covellite copper monosulfide in P63/mmc by MS2 -> N(E) within ~0.4 eV of E_F 0.339 states/eV per atom
IrRu2TiO8 in Cmm2, neutral ruthenium monovacancy (site 1 of 2), 24-atom cell by LDA -> N(E) within ~0.4 eV of E_F 0.602 states/eV per atom
Fe3Mn3Si2 in P-6m2 by revPBE -> N(E) within ~0.4 eV of E_F 1.012 states/eV per atom, spin polarisation near the Fermi level -1.67 %, maximum spin magnetic moment on a single atom 1.547 Bohr magnetons
α-iron, niobium on a lattice site, 1 in 32 by PBEsol -> N(E) within ~0.4 eV of E_F 0.879 states/eV per atom, spin polarisation near the Fermi level 28.07 %, total spin moment m_s of the cell 65.17 Bohr magnetons, maximum spin magnetic moment on a single atom 2.295 Bohr magnetons
ZrTiSi4 in Amm2, Sc substituting for Zr, 20% Sc by PBE -> N(E) within ~0.4 eV of E_F 0.271 states/eV per atom
Hf2Ti3N5 in C2/m by LDA -> N(E) within ~0.4 eV of E_F 0.396 states/eV per atom
SnPbSSe in P3m1 by LDA (remark: doubtful: the average over energy may be far from the value at the Fermi level itself, and can even change the other way) -> N(E) within ~0.4 eV of E_F 0.071 states/eV per atom
CuCo in R-3m, aluminum-on-cobalt substitution, 12.5% Al by PBEsol -> N(E) within ~0.4 eV of E_F 0.919 states/eV per atom, spin polarisation near the Fermi level -60.53 %, total spin moment m_s of the cell 10.23 Bohr magnetons, maximum spin magnetic moment on a single atom 1.588 Bohr magnetons
Ga5CoY in P4/mmm, manganese-on-cobalt substitution, 1 in 4 by BLYP -> N(E) within ~0.4 eV of E_F 0.389 states/eV per atom, spin polarisation near the Fermi level -7.77 %, total spin moment m_s of the cell 1.108 Bohr magnetons, maximum spin magnetic moment on a single atom 1.646 Bohr magnetons
SnAgLi2 in Fm-3m, cadmium-on-tin substitution, 1 in 8 by LDA -> N(E) within ~0.4 eV of E_F 0.255 states/eV per atom
CrMoW2N4 in P-3m1, oxygen-on-nitrogen substitution (next to 3 Cr and 3 W), 25% O by PBEsol (remark: doubtful) -> N(E) within ~0.4 eV of E_F 0.575 states/eV per atom
Sn7La3 in Cmmm by PBEsol -> N(E) within ~0.4 eV of E_F 0.543 states/eV per atom